Ge2ScBiSeTe4 (Cm, #8) by PET-OMat-S (machine-learned potential) → ω_max(Γ) of the simulation cell 204.7 cm-1
Sb3AsP4 (P1, #1) by PBE+D3(BJ) → ω_max(Γ) of the simulation cell 319.3 cm-1, formation energy referenced to the Cmc21 phases of AsP and SbP 9.436 meV/atom
InAl2GaPAs3 (Pm, #6) by DFT (r2SCAN) → ω_max(Γ) of the simulation cell 404.0 cm-1, formation energy referenced to the Pm phases of InGa3PAs3 and InAl3PAs3 0.334 meV/atom
Mg6Sb3As (Cm, #8) by DFT (PBE) → ω_max(Γ) of the simulation cell 295.1 cm-1
K4Br3Cl (Pm-3m, #221) by DFT (r2SCAN) → ω_max(Γ) of the simulation cell 136.0 cm-1, formation energy referenced to the Fm-3m phases of KCl and KBr 7.035 meV/atom
aluminium arsenide (AlAs) by DFT (PBE) → ω_max(Γ) of the simulation cell 376.4 cm-1
hcp aluminium by CHGNet 0.3.0 (machine-learned potential) → ω_max(Γ) of the simulation cell 193.0 cm-1
Ti3SnO8 (P3m1, #156) by DFT (PBEsol) → ω_max(Γ) of the simulation cell 996.8 cm-1
Hf2GeSi3N8 (Cm) by PET-MAD-S 1.6 (machine-learned potential) → ω_max(Γ) of the simulation cell 958.2 cm-1
zinc-blende tin monocarbide (F-43m, #216) by DFT (PBE) → ω_max(Γ) of the simulation cell 609.1 cm-1
PbSi2Ge3 (Cm) by DFT (PBEsol) (remark: doubtful: differences from other cells or methods may come from unequal k-meshes, smearings or other settings) → ω_max(Γ) of the simulation cell 390.1 cm-1
PtAlGa (F-43m, #216) by MACE-MPA-0 (machine-learned potential) → ω_max(Γ) of the simulation cell 246.6 cm-1, formation energy referenced to the Fm-3m phases of PtGa2 and PtAl2 4.153 meV/atom
zinc monoselenide (ZnSe) by PET-OMAD-S (machine-learned potential) → ω_max(Γ) of the simulation cell 211.7 cm-1
Ba4SnPbO8 (Cmmm, #65) by SevenNet-l3i5 (machine-learned potential) → ω_max(Γ) of the simulation cell 641.6 cm-1
scandium orthoaluminate (ScAlO3) (R-3c, #167) by SevenNet-l3i5 (machine-learned potential) → ω_max(Γ) of the simulation cell 722.0 cm-1
Ge3N4 (I-43d) by DFT (PBEsol) → ω_max(Γ) of the simulation cell 833.8 cm-1
K4BrCl3 (Im-3m, #229) by DFT (PBEsol) → ω_max(Γ) of the simulation cell 143.4 cm-1, formation energy referenced to the Pm-3m phases of KCl and KBr 7.376 meV/atom, mh* (harmonic average over directions) 1.136 m0, Voigt–Reuss–Hill shear modulus 11.16 GPa, aggregate Young's modulus Y (VRH) 28.45 GPa, Poisson's ratio νH in the Hill approximation 0.275
Al3GaN2P2 (Pm, #6) by DFT (PBEsol) → ω_max(Γ) of the simulation cell 648.7 cm-1, formation energy referenced to the Pmn21 phases of Ga2NP and Al2NP 35.74 meV/atom
KLiIBr (Cm, #8) by DFT (PBEsol) → ω_max(Γ) of the simulation cell 246.4 cm-1
HfSnC2 (P-4m2, #115) by PET-OMat-S (machine-learned potential) → ω_max(Γ) of the simulation cell 669.7 cm-1, formation energy referenced to the F-43m phases of HfC and SnC 101.4 meV/atom
HfZrGe2O8 (I-4m2, #119) by DFT-LDA → ω_max(Γ) of the simulation cell 930.6 cm-1, mh* (harmonic average over directions) 2.286 m0, Voigt–Reuss–Hill shear modulus 91.15 GPa, aggregate Young's modulus Y (VRH) 241.0 GPa, elastic tensor component C11 398.6 GPa, elastic tensor component C12 88.38 GPa
HfZr2S6, 2D slab by DFT (PBE) → ω_max(Γ) of the simulation cell 327.1 cm-1
K3RbPd6Te8 (C2, #5) by MACE-MPA-0 (machine-learned potential) → ω_max(Γ) of the simulation cell 183.2 cm-1, formation energy referenced to the Fddd phases of Rb2Pd3Te4 and K2Pd3Te4 0.814 meV/atom
Si3Ge (P-4m2, #115) by MACE-MPA-0 (machine-learned potential) → ω_max(Γ) of the simulation cell 397.0 cm-1, mixing enthalpy (reference states: Ge and Si, both in space group Fd-3m) 13.41 meV/atom
YInN2 (P4/mmm, #123) by rev-vdW-DF2 (remark: doubtful: the pseudopotential, basis or grid may have caused an error) → ω_max(Γ) of the simulation cell 525.5 cm-1
Au4Pb2As2PSb (Cm, #8) by PET-MAD-S 1.6 (machine-learned potential) → ω_max(Γ) of the simulation cell 385.3 cm-1
GeSnO4 (C2) by DFT (PBEsol) → ω_max(Γ) of the simulation cell 897.9 cm-1
NaAgPtH4 (I-4m2) by MACE-MPA-0 (machine-learned potential) → ω_max(Γ) of the simulation cell 2030 cm-1
AlSb (F-43m) by SevenNet-0 (machine-learned potential) → ω_max(Γ) of the simulation cell 304.4 cm-1
perovskite potassium zinc trifluoride by DFT (PBEsol) → ω_max(Γ) of the simulation cell 519.2 cm-1
ScInN2 (P4/mmm) by PW91 → ω_max(Γ) of the simulation cell 495.5 cm-1, formation energy referenced to the Fm-3m phases of ScN and InN 73.82 meV/atom
SnSiO4 (Cmmm, #65) by MACE-MPA-0 (machine-learned potential) → ω_max(Γ) of the simulation cell 815.9 cm-1